Computed values

Crystal  Case  Functional  Remark  Result
α-cristobalite SiO2(101) surface with 4.9 single silanol groups per nm²  band of the bend of OH bonded to Si (mixed with the Si-O stretch of OH bonded to Si; motion of the slab's own bonds; 5 modes per cell) at the reacting site after the step O-HfCl3* + Me2NNH2 → O-HfCl2(NHNMe2)* + HCl (earlier: HfCl4 binds at O-H and loses Cl as HCl), 1.6 nm² surface cell  DFT-PBEsol  not checked against measurements; the product may have lower forms; rough, from few k-points  in-plane infrared intensity I_x + I_y per cell 540 km/mol
β-Si3N4(0001) with 6.0 NH2 and 6.0 NH per nm²  band of the rock of NH2 bonded to Hf (one mode per cell) at the reacting site after the step N-HfCl(NH2)2* + NH3 → N-Hf(NH2)3* + HCl (earlier: HfCl4 binds at N-H and loses Cl as HCl, then NH3 replaces the grafted group's Cl with NH2, releasing HCl (twice)), 1.5 nm² cell  rev-vdW-DF2  not checked against measurements; the product may have lower forms; less sure, as it couples to atoms that were held  absolute IR intensity A per cell (E-field perpendicular to the surface) 14 km/mol